Relaxed structures from a DFT study of Nb on W's site at the 1/2⟨111⟩ 71° mixed dislocation in W (Im-3m)

They can include metastable forms and reference structures, such as a clean host or a free molecule. Learned potentials proposed many of the starting structures, and made any amorphous part.

The defect in the dipole's cell (NbW608), relaxed in PBEsol with the first 417 atoms held:
609
Lattice="37.532 0 -0.4553 1.2473 31.2353 0.4388 0 0 8.1959" pbc="T T T"
W 36.922 8.81 -0.157
W 33.022 10.916 -0.154
W 36.726 13.341 -0.213
W 25.342 1.913 -0.13
W 33.29 2.059 -0.055
W 29.279 4.149 -0.1
W 21.42 4.219 -0.142
W 37.208 4.397 -0.07
W 25.363 6.362 -0.116
W 33.159 6.452 -0.11
W 17.566 6.561 -0.118
W 29.231 8.595 -0.12
W 21.526 8.669 -0.101
W 25.385 10.83 -0.106
W 17.797 11.057 -0.054
W 21.614 13.177 -0.065
W 37.399 0.061 0.01
W 13.908 8.953 -0.039
W 6.756 9.249 0.12
W 10.371 11.446 0.058
W 6.653 13.708 0.131
W 2.994 11.273 0.212
W 22.564 31.059 0.244
W 3.523 6.744 0.343
W 3.838 2.419 0.469
W 7.911 0.322 0.568
W 7.907 4.784 0.565
W 15.943 0.062 0.672
W 20.04 2.066 0.737
W 11.978 2.424 0.666
W 35.546 11.012 0.735
W 27.98 1.911 0.811
W 24.043 4.155 0.781
W 31.907 4.207 0.823
W 16.131 4.413 0.751
W 27.957 6.356 0.797
W 20.171 6.474 0.792
W 35.771 6.537 0.798
W 12.288 6.76 0.789
W 24.091 8.611 0.802
W 31.803 8.641 0.783
W 16.423 8.842 0.838
W 27.934 10.818 0.79
W 20.313 10.959 0.836
W 35.968 2.169 0.872
W 12.826 11.303 0.92
W 16.62 13.393 0.892
W 16.709 17.959 0.935
W 9.076 9.259 1.008
W 9.16 13.718 0.997
W 12.926 15.843 0.955
W 9.161 18.182 1.005
W 5.337 20.39 1.029
W 12.977 20.359 0.983
W 16.852 22.491 0.982
W 9.16 22.655 1.008
W 13.052 24.835 1.013
W 5.264 24.85 1.003
W 1.271 26.945 0.972
W 17.036 26.93 1.043
W 9.16 27.111 1.008
W 5.193 29.272 0.968
W 13.122 29.267 1.047
W 5.451 11.428 1.072
W 1.678 13.475 1.123
W 5.385 15.907 1.051
W 1.912 8.925 1.174
W 2.36 4.516 1.311
W 6.277 6.861 1.318
W 2.561 0.18 1.399
W 6.558 2.53 1.437
W 10.575 0.283 1.526
W 14.682 2.297 1.61
W 10.719 4.663 1.593
W 22.698 1.971 1.667
W 30.627 1.967 1.747
W 26.66 4.128 1.707
W 18.784 4.309 1.671
W 34.549 4.293 1.742
W 22.768 6.404 1.702
W 30.556 6.389 1.712
W 14.949 6.658 1.708
W 26.66 8.584 1.707
W 18.968 8.748 1.732
W 34.368 8.715 1.682
W 30.483 10.849 1.685
W 22.843 10.88 1.731
W 11.452 9.096 1.848
W 15.3 11.17 1.795
W 19.111 13.28 1.779
W 15.421 15.735 1.838
W 7.911 11.514 1.931
W 11.654 13.638 1.864
W 7.902 15.95 1.929
W 11.69 18.141 1.892
W 15.507 20.279 1.878
W 7.886 20.421 1.924
W 4.017 22.598 1.932
W 11.729 22.629 1.912
W 15.649 24.765 1.923
W 7.863 24.883 1.917
W 3.912 27.032 1.891
W 11.777 27.084 1.933
W 7.839 29.327 1.903
W 4.376 9.074 2.019
W 4.16 13.613 1.998
W 4.102 18.114 1.963
W 15.78 29.173 1.978
W 19.877 31.177 2.043
W 0.517 11.131 2.072
W 0.861 6.637 2.158
W 35.952 31.177 2.249
W 5.245 0.282 2.342
W 1.129 2.289 2.257
W 5.096 4.655 2.27
W 9.261 2.533 2.429
W 13.256 0.18 2.469
W 17.369 2.176 2.541
W 9.531 6.867 2.54
W 36.726 13.341 2.519
W 25.342 1.913 2.602
W 29.279 4.149 2.632
W 21.42 4.219 2.59
W 13.451 4.529 2.555
W 25.363 6.362 2.616
W 33.159 6.452 2.622
W 17.566 6.561 2.614
W 29.231 8.595 2.612
W 21.526 8.669 2.631
W 36.922 8.81 2.575
W 25.385 10.83 2.626
W 33.022 10.916 2.578
W 37.399 0.061 2.742
W 33.29 2.059 2.677
W 37.208 4.397 2.662
W 13.908 8.953 2.693
W 17.797 11.057 2.678
W 21.614 13.177 2.667
W 14.137 13.515 2.74
W 17.91 15.619 2.723
W 10.371 11.446 2.79
W 10.42 15.925 2.807
W 14.206 18.062 2.78
W 6.628 18.173 2.849
W 18.023 20.182 2.768
W 10.435 20.409 2.82
W 6.588 22.644 2.835
W 14.294 22.57 2.815
W 18.254 24.677 2.832
W 2.66 24.786 2.824
W 10.456 24.877 2.831
W 6.541 27.09 2.815
W 2.529 29.18 2.769
W 10.478 29.326 2.844
W 6.756 9.249 2.852
W 2.994 11.273 2.944
W 6.653 13.708 2.863
W 2.88 15.809 2.904
W 2.798 20.323 2.869
W 14.401 27.02 2.856
W 18.451 29.062 2.905
W 22.564 31.059 2.976
W 3.523 6.744 3.075
W 3.838 2.419 3.201
W 7.911 0.322 3.3
W 7.907 4.784 3.297
W 15.943 0.062 3.404
W 11.978 2.424 3.398
W 27.98 1.911 3.543
W 20.04 2.066 3.469
W 24.043 4.155 3.513
W 16.131 4.413 3.483
W 27.957 6.356 3.529
W 20.171 6.474 3.524
W 35.771 6.537 3.53
W 12.288 6.76 3.521
W 24.091 8.611 3.534
W 31.803 8.641 3.515
W 27.934 10.818 3.522
W 35.546 11.012 3.467
W 35.968 2.169 3.604
W 31.907 4.207 3.555
W 16.423 8.842 3.57
W 20.313 10.959 3.568
W 16.62 13.393 3.624
W 9.076 9.259 3.741
W 12.826 11.303 3.652
W 9.16 13.718 3.729
W 12.926 15.843 3.687
W 16.709 17.959 3.667
W 9.161 18.182 3.737
W 12.977 20.359 3.715
W 16.852 22.491 3.714
W 9.16 22.655 3.74
W 13.052 24.835 3.745
W 5.264 24.85 3.735
W 1.271 26.945 3.704
W 9.16 27.111 3.74
W 5.193 29.272 3.7
W 5.451 11.428 3.804
W 5.385 15.907 3.783
W 5.337 20.39 3.761
W 17.036 26.93 3.775
W 13.122 29.267 3.779
W 1.912 8.925 3.906
W 1.678 13.475 3.855
W 2.36 4.516 4.043
W 6.277 6.861 4.05
W 2.561 0.18 4.131
W 6.558 2.53 4.169
W 10.576 0.283 4.258
W 14.682 2.297 4.342
W 10.719 4.663 4.325
W 22.698 1.971 4.399
W 26.66 4.128 4.439
W 18.784 4.309 4.403
W 22.768 6.404 4.434
W 30.556 6.389 4.444
W 14.949 6.658 4.44
W 26.66 8.584 4.439
W 34.368 8.715 4.414
W 30.483 10.849 4.417
W 30.627 1.967 4.479
W 34.549 4.293 4.474
W 18.968 8.748 4.464
W 22.843 10.88 4.463
W 15.3 11.17 4.526
W 19.111 13.28 4.511
W 11.452 9.096 4.58
W 11.655 13.638 4.596
W 15.421 15.735 4.57
W 11.69 18.141 4.624
W 15.507 20.279 4.61
W 11.729 22.629 4.644
W 7.863 24.883 4.649
W 3.912 27.032 4.623
W 7.839 29.327 4.635
W 7.911 11.514 4.663
W 4.16 13.613 4.73
W 7.902 15.95 4.661
W 4.102 18.114 4.695
W 7.886 20.421 4.656
W 4.017 22.598 4.664
W 15.649 24.765 4.655
W 11.777 27.084 4.665
W 15.78 29.173 4.71
W 4.376 9.074 4.751
W 0.517 11.131 4.804
W 19.877 31.177 4.775
W 0.861 6.637 4.89
W 1.129 2.289 4.989
W 5.096 4.655 5.002
W 35.952 31.177 4.981
W 5.245 0.282 5.074
W 13.256 0.18 5.201
W 9.261 2.533 5.161
W 25.342 1.913 5.334
W 17.369 2.176 5.273
W 21.42 4.219 5.322
W 13.451 4.529 5.287
W 25.363 6.362 5.348
W 17.566 6.561 5.346
W 9.53 6.866 5.272
W 29.231 8.595 5.344
W 36.922 8.81 5.307
W 33.022 10.916 5.31
W 36.726 13.341 5.251
W 33.29 2.059 5.409
W 29.279 4.149 5.364
W 37.207 4.397 5.394
W 33.159 6.452 5.354
W 21.526 8.669 5.363
W 13.908 8.953 5.425
W 25.385 10.83 5.358
W 17.797 11.057 5.41
W 21.614 13.177 5.399
W 37.399 0.061 5.474
W 10.371 11.446 5.522
W 14.137 13.515 5.472
W 17.91 15.619 5.455
W 10.42 15.925 5.539
W 14.206 18.062 5.511
W 18.023 20.182 5.5
W 14.294 22.57 5.547
W 6.541 27.09 5.547
W 2.529 29.18 5.501
W 6.756 9.249 5.584
W 6.653 13.708 5.595
W 2.88 15.809 5.636
W 6.628 18.173 5.581
W 2.798 20.323 5.601
W 10.435 20.409 5.552
W 6.588 22.644 5.567
W 18.254 24.677 5.564
W 2.66 24.786 5.556
W 10.456 24.877 5.563
W 14.401 27.02 5.588
W 18.451 29.062 5.637
W 10.478 29.326 5.576
W 2.994 11.273 5.676
W 22.564 31.059 5.708
W 3.523 6.744 5.807
W 3.838 2.419 5.933
W 7.911 0.322 6.032
W 7.907 4.784 6.029
W 15.943 0.062 6.136
W 11.978 2.424 6.13
W 20.04 2.066 6.201
W 24.043 4.155 6.245
W 16.131 4.413 6.215
W 31.803 8.641 6.246
W 35.546 11.012 6.199
W 27.98 1.911 6.275
W 35.968 2.169 6.336
W 31.907 4.207 6.287
W 27.957 6.356 6.261
W 20.171 6.474 6.256
W 35.771 6.537 6.262
W 12.288 6.76 6.253
W 24.091 8.611 6.266
W 16.423 8.842 6.302
W 27.934 10.818 6.254
W 20.313 10.959 6.3
W 12.826 11.303 6.384
W 16.62 13.393 6.356
W 12.926 15.843 6.419
W 16.709 17.959 6.399
W 12.977 20.359 6.447
W 16.852 22.491 6.446
W 1.271 26.945 6.436
W 5.193 29.272 6.432
W 9.076 9.26 6.472
W 5.451 11.428 6.536
W 9.16 13.718 6.46
W 5.385 15.907 6.515
W 9.161 18.182 6.469
W 5.337 20.39 6.493
W 9.16 22.655 6.472
W 13.052 24.835 6.477
W 5.264 24.85 6.467
W 17.036 26.93 6.507
W 9.16 27.111 6.472
W 13.122 29.267 6.511
W 1.912 8.925 6.638
W 1.678 13.475 6.587
W 2.36 4.516 6.775
W 6.277 6.861 6.782
W 2.561 0.18 6.863
W 6.558 2.53 6.901
W 10.575 0.283 6.99
W 22.698 1.971 7.132
W 14.682 2.297 7.074
W 18.784 4.309 7.135
W 10.719 4.663 7.057
W 34.368 8.715 7.146
W 30.483 10.849 7.149
W 30.627 1.967 7.211
W 26.66 4.128 7.171
W 34.549 4.293 7.206
W 22.768 6.404 7.166
W 30.556 6.389 7.176
W 14.949 6.658 7.172
W 26.66 8.584 7.171
W 18.968 8.748 7.196
W 22.843 10.88 7.195
W 19.111 13.28 7.243
W 11.452 9.096 7.312
W 15.3 11.17 7.259
W 11.654 13.638 7.328
W 15.421 15.735 7.302
W 15.507 20.279 7.342
W 7.911 11.514 7.395
W 7.902 15.95 7.393
W 4.102 18.114 7.427
W 11.69 18.141 7.356
W 7.886 20.421 7.388
W 4.017 22.598 7.396
W 11.729 22.629 7.376
W 15.649 24.765 7.387
W 7.863 24.883 7.381
W 3.912 27.032 7.355
W 11.777 27.084 7.397
W 15.78 29.173 7.442
W 7.839 29.327 7.367
W 4.376 9.074 7.483
W 0.517 11.131 7.536
W 4.16 13.613 7.462
W 19.877 31.177 7.507
W 0.861 6.637 7.622
W 1.129 2.289 7.721
W 5.096 4.655 7.734
W 35.952 31.177 7.713
W 5.245 0.282 7.806
W 13.256 0.18 7.933
W 9.261 2.532 7.893
W 17.369 2.176 8.005
W 13.451 4.529 8.019
W 9.531 6.866 8.004
W 14.137 13.515 8.204
W 17.91 15.619 8.187
W 14.206 18.062 8.244
W 18.023 20.182 8.232
W 2.529 29.18 8.234
W 10.42 15.925 8.271
W 6.628 18.173 8.313
W 2.798 20.323 8.333
W 10.435 20.409 8.284
W 6.588 22.644 8.299
W 14.294 22.57 8.279
W 18.254 24.677 8.296
W 2.66 24.786 8.288
W 10.456 24.877 8.295
W 14.401 27.02 8.32
W 6.541 27.09 8.279
W 10.478 29.326 8.308
W 2.88 15.809 8.368
W 18.451 29.062 8.369
W 29.192 13.066 -0.136
W 26.311 24.366 0.183
W 22.372 26.708 0.161
W 26.561 28.706 0.287
W 30.736 26.596 0.448
W 30.576 30.959 0.373
W 34.694 28.951 0.456
W 35.301 20.108 0.64
W 34.96 24.602 0.554
W 35.432 15.554 0.688
W 31.659 17.626 0.717
W 31.44 22.166 0.691
W 24.13 13.096 0.822
W 31.718 13.125 0.75
W 27.919 15.288 0.784
W 24.164 17.596 0.85
W 27.903 19.722 0.784
W 20.399 15.503 0.876
W 20.518 20.067 0.919
W 24.358 22.137 0.867
W 1.452 22.523 1.032
W 20.873 24.58 1.007
W 1.591 18.018 1.078
W 25.106 26.574 1.126
W 21.139 28.941 1.104
W 25.245 30.956 1.189
W 29.265 28.713 1.28
W 33.26 31.061 1.315
W 29.56 24.401 1.409
W 33.465 26.726 1.403
W 37.385 29.071 1.386
W 37.805 20.226 1.522
W 33.902 22.314 1.534
W 37.582 24.701 1.459
W 34.229 13.221 1.634
W 37.92 15.685 1.569
W 34.141 17.764 1.589
W 30.365 19.815 1.639
W 26.659 13.056 1.709
W 30.436 15.331 1.662
W 26.661 17.52 1.715
W 26.726 21.97 1.719
W 22.893 15.393 1.758
W 19.199 17.845 1.822
W 22.99 19.931 1.794
W 19.396 22.396 1.876
W 23.537 24.477 1.928
W 19.69 26.826 1.963
W 23.844 28.813 2.05
W 27.909 30.918 2.147
W 27.917 26.462 2.154
W 31.987 28.826 2.246
W 36.146 26.842 2.329
W 36.43 22.428 2.414
W 32.304 24.498 2.371
W 32.94 15.43 2.541
W 36.626 17.898 2.471
W 32.824 19.966 2.5
W 29.192 13.066 2.597
W 25.4 15.311 2.639
W 29.167 17.529 2.582
W 29.052 22.003 2.608
W 21.682 17.72 2.706
W 25.442 19.785 2.658
W 21.909 22.284 2.753
W 26.303 24.375 2.918
W 22.372 26.707 2.893
W 26.561 28.708 3.02
W 30.576 30.959 3.105
W 30.736 26.594 3.178
W 34.695 28.952 3.188
W 34.962 24.602 3.285
W 35.432 15.554 3.42
W 31.659 17.627 3.448
W 35.302 20.108 3.371
W 31.442 22.17 3.42
W 31.718 13.124 3.482
W 27.919 15.287 3.515
W 27.905 19.722 3.514
W 24.13 13.097 3.554
W 20.399 15.503 3.608
W 24.164 17.595 3.581
W 24.36 22.138 3.6
W 20.518 20.067 3.651
W 20.873 24.581 3.739
W 1.591 18.018 3.81
W 1.451 22.523 3.764
W 21.139 28.941 3.836
W 25.106 26.574 3.859
W 25.245 30.956 3.921
W 29.265 28.713 4.012
W 33.261 31.061 4.048
W 29.554 24.393 4.127
W 33.465 26.726 4.135
W 37.385 29.071 4.119
W 37.582 24.701 4.192
W 37.92 15.685 4.301
W 34.14 17.764 4.322
W 37.806 20.226 4.255
W 33.909 22.314 4.265
W 26.659 13.055 4.441
W 34.229 13.221 4.367
W 30.436 15.332 4.395
W 26.659 17.517 4.447
W 30.367 19.813 4.37
W 26.731 21.972 4.443
W 22.893 15.393 4.491
W 22.99 19.931 4.527
W 19.199 17.845 4.554
W 19.396 22.396 4.608
W 23.538 24.477 4.66
W 19.69 26.826 4.695
W 23.843 28.813 4.782
W 27.917 26.462 4.885
W 27.909 30.917 4.879
W 31.988 28.827 4.977
W 36.43 22.428 5.146
W 32.308 24.498 5.101
W 36.146 26.842 5.061
W 36.626 17.897 5.203
W 32.825 19.967 5.229
W 29.192 13.066 5.328
W 32.94 15.43 5.273
W 29.165 17.528 5.311
W 29.057 22.004 5.315
W 25.4 15.311 5.371
W 21.682 17.721 5.437
W 25.443 19.783 5.386
W 21.907 22.284 5.484
W 22.372 26.707 5.626
W 26.311 24.371 5.651
W 26.56 28.707 5.752
W 30.576 30.959 5.837
W 30.736 26.594 5.909
W 34.694 28.951 5.921
W 34.962 24.602 6.018
W 35.302 20.108 6.104
W 31.442 22.169 6.148
W 31.718 13.125 6.214
W 27.919 15.287 6.248
W 35.432 15.555 6.152
W 31.657 17.631 6.18
W 27.908 19.724 6.244
W 24.13 13.097 6.286
W 20.399 15.503 6.34
W 24.164 17.595 6.313
W 24.361 22.138 6.33
W 20.518 20.067 6.383
W 1.591 18.018 6.542
W 1.452 22.523 6.496
W 20.873 24.58 6.471
W 25.107 26.572 6.59
W 21.139 28.941 6.568
W 29.265 28.713 6.744
W 25.245 30.956 6.653
W 29.572 24.416 6.839
W 33.261 31.062 6.78
W 37.582 24.701 6.924
W 33.465 26.724 6.868
W 37.385 29.071 6.851
W 37.92 15.685 7.033
W 37.805 20.226 6.987
W 33.907 22.314 6.998
W 34.23 13.221 7.099
W 30.436 15.332 7.126
W 34.14 17.764 7.053
W 30.368 19.808 7.099
W 26.659 13.056 7.173
W 22.893 15.393 7.222
W 26.659 17.517 7.179
W 26.715 21.956 7.169
W 19.199 17.845 7.286
W 22.99 19.931 7.258
W 19.396 22.396 7.34
W 23.537 24.477 7.392
W 19.69 26.825 7.427
W 23.843 28.813 7.514
W 27.918 26.461 7.618
W 27.909 30.917 7.611
W 31.986 28.825 7.709
W 32.302 24.496 7.834
W 36.147 26.841 7.793
W 36.626 17.898 7.935
W 36.429 22.428 7.879
W 32.939 15.431 8.004
W 29.166 17.529 8.045
W 32.823 19.967 7.962
W 25.4 15.312 8.103
W 25.442 19.783 8.121
Nb 29.038 22.03 8.057
W 21.681 17.72 8.17
W 21.909 22.284 8.216
